Simulation summary

1. monoclinic K2LiU2S6 [C2/m]: r2SCAN+rVV10 quadrupole coupling size (Li) 0.044 MHz, highest NQR line (Li) 0.024 MHz
2. tetragonal Ti2VIr [P42/mmc]: r2SCAN quadrupole coupling size (V) 1.93 MHz, highest NQR line (V) 0.414 MHz
3. orthorhombic Ca2Ni2Ge [Fdd2]: r2SCAN quadrupole coupling size (Ni) 13.4 MHz, highest NQR line (Ni) 7.14 MHz, field gradient Vzz (Ge) -5.28 ×10²¹ V/m², field gradient's asymmetry (Ge) 0.91, quadrupole coupling size (Ge) 25.0 MHz, highest NQR line (Ge) 3.88 MHz
4. rhombohedral Cs3Sc3NpS8 [R-3m]: r2SCAN+rVV10 quadrupole coupling size (Sc) 2.87 MHz, highest NQR line (Sc) 0.556 MHz